DFT results

[PBEsol on rescaled r2SCAN geometries] Mo (space group Im-3m), freestanding 1.12 nm thick membrane with (110) surface orientation, made, slab of 5 atomic layers, ordered F adlayer (7.1 atoms/nm²) on the top surface, 300 K, transport along [1-1-1] (remark: not checked against measurements): ballistic conductance per width (Fermi level shifted by -0.2 eV) = 15.8 G₀/nm, ballistic conductance per width (Fermi level shifted by -0.1 eV) = 16.1 G₀/nm, ballistic conductance per width (Fermi level shifted by +0.1 eV) = 15.6 G₀/nm, ballistic conductance per width (Fermi level shifted by +0.2 eV) = 16.7 G₀/nm
[r2SCAN+rVV10] HfO2(-111) (monoclinic, hydroxylated, 2.3 terminal OH nm⁻² + 2.3 bridging OH nm⁻²), surface Hf atom (bonded to 7 O, and to Cl of the adsorbate; 1.8 Å below the adsorbate-free surface's top heavy atom) beside intact adsorbed ZrCl4, surface coverage 0.76 nm⁻² (remark: at best metastable, as a reacted form is lower; a bond of the surface opens): shortest bond length Hf-O = 2.03 Å, longest bond length Hf-O = 2.44 Å, bond length Hf-Cl (to the adsorbate) = 3.12 Å
[LAK on r2SCAN geometries] amorphous In-Ga-Zn oxide (In:Ga:Zn = 4:2:3), Ga atom (bonded to 5 O; 3.96 Å from the defect) at an O vacancy (charge +2; the missing O was bonded to 4 In; nearest metals In at 2.3 Å, In at 2.3 Å, In at 2.6 Å, In at 2.6 Å and In at 3.3 Å) (remark: such values missed their lab check; a learned potential made the glass): quadrupole coupling C_Q of ⁷¹Ga = 13.7 MHz
[DFT (r2SCAN)] InGaZnO4 quenched into the amorphous state at 270 K ps⁻¹, 12 O atoms (those within 4 Å of the defect) at an O vacancy (charge +2; the missing O was bonded to 2 Ga and 1 Zn; nearest metals Ga at 2.1 Å, Ga at 2.7 Å, Zn at 2.7 Å, Ga at 3.4 Å and Zn at 3.9 Å) (remark: not checked against measurements; a learned potential made the glass; without the cell's charged background, about 0.2 eV higher per unit of positive charge): mean initial-state O 1s binding-energy shift (relative to the same atoms without the defect) = 0.23 eV
[rev-vdW-DF2] Si/θ-CuAl2(001) adlayer system with atomic Si on the Al termination, 1.46 nm² of surface per periodic cell (remark: not checked against measurements; at best metastable in rev-vdW-DF2): mean formation energy per adsorbate (16.4 per nm², against SiH4(g) and H2(g)) = 0.04 eV, mean formation energy per adsorbate (17.8 per nm², against SiH4(g) and H2(g)) = 0.10 eV
[r2SCAN+rVV10] hydroxylated wurtzite ZnO(0001) with 5.6 bridging OH/nm², reaction O-H* + Ga(NMe2)3 → O-Ga(NMe2)2* + HNMe2 (first ligand exchange), cell cross-section 1.08 nm² parallel to the surface (remark: the polar slab has an unscreened field): length of the new Ga-O bond in the product = 1.78 Å
[ωB97M-V/SMD//B3LYP-D4 with no outer waters] aqueous [Y(C2H4NO2)(H2O)6]²⁺ ion, dodecahedral, singlet, ligand bound by 1 amine N and 1 carboxyl O; ligand, in any protonation state: glycinate: intrinsic atomic orbital charge on Y = 1.46 e, intrinsic atomic orbital charge on the glycinate ligand = -0.52 e, mean intrinsic atomic orbital charge per water ligand = 0.18 e, intrinsic atomic orbital charge on the most positive H = 0.436 e
[transition-state theory on optB88-vdW//r2SCAN+rVV10] bare Ru(0001), reaction CoCp(CO)2 → Co(C5H5)(CO)* + CO* (CoCp(CO)2 = dicarbonyl(cyclopentadienyl)cobalt) at a full inhibitor layer of bis(dimethylamino)dimethylsilane (bound by SiMe2(NMe2)2 → SiC6H17N2* + ½ H2; 1.9 per nm²), 1.57 nm² cell, gas at 10 Pa (remark: not checked against measurements; from a constrained structure, not a true saddle; the inhibitors move aside, over an unknown barrier; the rate leaves out the wait in a deeper state, so may be far too fast; the top may be a constrained point on the way into the layer; with estimated vibrations): log10 of the net rate per site in s⁻¹, ignoring competing reactions (150 °C) = 1.4, log10 of the net rate per site in s⁻¹, ignoring competing reactions (250 °C) = 0.9, log10 of the net rate per site in s⁻¹, ignoring competing reactions (350 °C) = 0.6
[rev-vdW-DF2] WAl5 (space group P6_322): shortest Al-Al distance = 2.746 Å, shortest Al-W distance = 2.746 Å
[rev-vdW-DF2] MoCp2 adsorbed on Mo/Si-terminated tetragonal MoSi2(110): longest C-H bond length within the adsorbate = 1.17 Å
[HSE06 on r2SCAN geometries] amorphous 1:1:2 indium-gallium-zinc oxide, Ga atom (bonded to 4 O at 1.79 to 1.87 Å), quenched sample no. 1, free of defects (remark: such values missed their lab check; a learned potential made the glass): quadrupole coupling C_Q of ⁷¹Ga = 16.3 MHz
[rev-vdW-DF2] free-standing monolayer 1T-HfS2 (remark: such values missed their lab check): valence band maximum relative to the vacuum level = -6.52 eV
[r2SCAN+rVV10] amorphous SiO2 surface with an OH density of 4.1 nm⁻², reaction O-H* + Ta(NtBu)(NMe2)3 → O-Ta(NHtBu)(NMe2)3* (Ta(NtBu)(NMe2)3 = (tert-butylimido)tris(dimethylamido)tantalum), cell footprint 1.45 nm² (remark: one patch of a glass that a learned potential made; the reference surface relaxed to a lower form; the slab has a lower form): length of the new H-N bond in the product = 1.01 Å, length of the new Ta-O bond in the product = 2.17 Å
[rev-vdW-DF2] substitutional W at the Ru site 1.3 Å below the Al-terminated RuAl(100) surface: height of W above the clean surface's top atoms = -1.54 Å, displacement of W from the lattice site = 0.29 Å, distance from W to the nearest Ru = 2.46 Å, distance from W to the nearest Al = 2.65 Å, Bader charge of W = -0.86 e, largest displacement of a host atom = 0.29 Å
[r2SCAN-D4//ωB97X-D3(BJ)] gas-phase dissociative electron attachment e⁻ + GeMe(CF3) → GeMe + CF3⁻ (remark: not checked against measurements): thermochemical threshold energy at 0 K = 1.10 eV
[PBEsol + Boltzmann transport with a constant relaxation time] Mo2OsB2 (space group Pnnm), geometry optimized at the r²SCAN level, axis convention c < a < b (remark: the same calculation in r2SCAN missed its lab check on Hall coefficients for a constant mean free path): ordinary weak-field Hall coefficient at 295 K (negative if electron-like) (field along a) = -1.64 ×10⁻¹⁰ m³/C, ordinary weak-field Hall coefficient at 295 K (negative if electron-like) (field along b) = -0.468 ×10⁻¹⁰ m³/C, ordinary weak-field Hall coefficient at 295 K (negative if electron-like) (field along c) = 1.58 ×10⁻¹⁰ m³/C, ordinary weak-field Hall coefficient at 295 K (negative if electron-like) (averaged over directions) = -0.175 ×10⁻¹⁰ m³/C